Simulation summary

formula, space group, functional, result
Hf5Sn2, C2/m, r2SCAN meta-GGA, elastic shear modulus 62 GPa; Young modulus 157 GPa
double perovskite Ca2FeWO6, P21/c, r²SCAN+U, surface oxygen vacancy formation energy 4.79 eV
In3AlAs4, I-42m, HSE06 hybrid DFT, bulk modulus K at the HSE06 level 62 GPa; elastic shear modulus μ at the HSE06 level 33 GPa; elastic modulus E at the HSE06 level 84 GPa
Zr8O7Se8S, R3, r²SCANh, calculated band gap including spin-orbit coupling 2.47 eV; volumetric mass density 6.01 g cm⁻³; energy relative to the most stable decomposition products 75 meV per atom